Simulation summary

hybrid DFT (HSE06) run on GeSb₂Se₄ (R3m, no. 160) (remark: doubtful: the step to a band edge, which was taken from another method's bands, may not hold here) finished: computed smallest direct gap = 0.330 eV
DFT (r2SCAN) run on HfSn3Se8 (P2/m), sheet, 1 layer finished: computed smallest direct gap = 0.955 eV
DFT (PBE) run on Li₂TaSbN₄ (C2/m, no. 12) finished: computed smallest direct gap = 0.626 eV
HSE06@PBE run on Ge2SbInS5 (P3m1), sheet, 2 layers finished: computed smallest direct gap = 0.873 eV
PBE0@PBE run on ZnTe (F-43m), (110) surface, 13.0 Å film finished: computed smallest direct gap = 3.287 eV [expt.: bulk ZnTe (sphalerite, F-43m): band gap = 2.25 eV (at Γ)]
PBE0@PBE run on 1T-hafnium disulfide (P-3m1, no. 164), nanosheet, 1 ML finished: computed smallest direct gap = 3.818 eV
GLLB-SC run on SnSi₂Ge₃(100) slab (I-4m2, no. 119), slab thickness 6.1 Å, H-passivated finished: computed smallest direct gap = 1.667 eV
optB88-vdW run on Pb4SnS3Te2 (I4mm), (010) surface, 9.3 Å film finished: computed smallest direct gap = 0.452 eV